{"compound": "Bi2Si3O8Br", "space_group": "P1, triclinic", "system": "distant pair", "method": "r2SCAN", "shortest distance between the two Br atoms [Å]": 5.141}
{"compound": "Be6Cd2Zn4Te11Br", "space_group": "Cm, monoclinic", "system": "pair in the close arrangement", "method": "r2SCAN", "shortest distance between the two Br atoms [Å]": 3.803}
{"compound": "In3Ga21Te10Br2S12", "space_group": "P3", "system": "close pair", "method": "rVV10", "shortest distance between the two Br atoms [Å]": 4.063}